Calculated properties

Formula  Case  Theory  Remark  Absolute vacuum-level difference between the two surfaces [eV]
freestanding (111)-oriented monoclinic Hf0.5Zr0.5O2 (P21/c) thin film with a thickness of 5 cation layers  alternating Hf and Zr planes, 1 NH3 adsorbed per 49 Å² cell on each surface  LDA on r²SCAN+rVV10 geometries  not checked against measurements; sensitive to the arrangement of H  0.01